First-principles data

[HSE06 on r2SCAN geometries] low-density amorphous InGaZnO4 (5.53 g/cm³), Ga atom (bonded to 4 O; 3.93 Å from the defect) at an O vacancy holding one H (charge +1; as H on metal; the missing O was bonded to 1 In and 2 Zn; nearest metals Zn at 1.5 Å, Zn at 1.6 Å, In at 2.5 Å, Ga at 2.9 Å and Zn at 3.4 Å) (remark: such values missed their lab check; a learned potential made the glass): ⁷¹Ga QCC (C_Q) = -15.9 MHz